Computed values

Compound, Symmetry, System, Method, Remark, Result
diamond cubic silicon, -, "oxygen–gold defect pair (O_i–Au_Si), net magnetization 1 μB (q = 0), 0 μB (q = -1)", DD-r2SCAN, such values missed their lab check, vertical emission energy if radiative (electron capture at charge 0) 0.31 eV; vertical photoionization energy (electron release from charge -1) 0.56 eV; vertical emission energy if radiative (hole capture at charge -1) 0.59 eV; vertical photoionization energy (hole release from charge 0) 0.83 eV
monoclinic ZrO2, P21/c, "Mn on Zr's site, net spin 3 μB at charge 0 and 4 μB at charge -1", DD-r2SCAN, the host also self-traps holes; such values missed their lab check, vertical emission energy if radiative (hole capture at charge -1) 0.92 eV; vertical photoionization energy (hole release from charge 0) 3.59 eV
β-Ga2O3, C2/m, "N on O's site next to interstitial H, on the O site with 3 Ga neighbours at a mean 1.87 Å, net spin 1 μB at charge +1 and 0 μB at charge 0, in a metastable form at charge +1", HISS, one charge is never the lowest (negative U); such values missed their lab check, vertical emission energy if radiative (electron capture at charge +1) 2.40 eV
wurtzite aluminum nitride, -, "vacancy–magnesium defect pair (V_Al–Mg_Al), net magnetization 2 μB (q = 0), 3 μB (q = -1)", DD-r2SCAN, the spin is unsure; may be a broken-symmetry spin state; such values missed their lab check, vertical emission energy if radiative (electron capture at charge 0) 3.96 eV; vertical photoionization energy (electron release from charge -1) 5.23 eV; vertical emission energy if radiative (hole capture at charge -1) 1.42 eV; vertical photoionization energy (hole release from charge 0) 2.69 eV
alpha-quartz silica, -, "oxygen–zirconium defect pair (O_i–Zr_Si), total magnetic moment 1 μB for q = -1 and 0 μB for q = -2, metastable configuration at q = -1", r²SCAN, such energies were too low in their lab check, vertical emission energy if radiative (electron capture at charge -1) 1.34 eV; vertical photoionization energy (electron release from charge -2) 4.72 eV; vertical emission energy if radiative (hole capture at charge -2) 1.89 eV; vertical photoionization energy (hole release from charge -1) 5.27 eV
zinc-blende GaAs, F-43m, "Si on As's site next to a vacancy of Ga, net spin 1 μB at charge -1 and 0 μB at charge -2", HISS, one charge is never the lowest (negative U); such values missed their lab check, vertical emission energy if radiative (electron capture at charge -1) 0.75 eV; vertical photoionization energy (electron release from charge -2) 1.30 eV; vertical emission energy if radiative (hole capture at charge -2) 0.42 eV; vertical photoionization energy (hole release from charge -1) 0.97 eV
monoclinic hafnium oxide, -, "silicon–silicon defect pair (Si_Hf–Si_Hf), total magnetic moment 0 μB for q = -2 and 1 μB for q = -3, metastable configuration at q = -2", HISS, a lower electronic state was found; one charge is never the lowest (negative U); the pair isn't bound at some charges; the host also self-traps holes; such values missed their lab check, vertical emission energy if radiative (hole capture at charge -3) 3.67 eV
C, Fd-3m, "As on C's site next to interstitial H, net spin 0 μB at charge +2 and 1 μB at charge +1", DD-r2SCAN, the pair isn't bound at some charges; such values missed their lab check, vertical emission energy if radiative (electron capture at charge +2) 3.13 eV; vertical photoionization energy (electron release from charge +1) 5.35 eV; vertical emission energy if radiative (hole capture at charge +1) 0.24 eV; vertical photoionization energy (hole release from charge +2) 2.45 eV